PBEsol ΔSCF on r2SCAN+rVV10 geometries predicts that a surface Al atom (bonded to 5 O; 1.7 Å below the adsorbate-free surface's top heavy atom) beside the adsorbed product of the step WF5* → WF4* + F* (earlier: WF6 dissociates at its bond to F) on pristine α-Al2O3(0001) (coverage 0.73 per nm²) (remark: its lab check passed, but had no case like this; the product may have lower forms) has an Al 2p3/2 relative binding energy (substrate line set to zero) of 0.84 eV.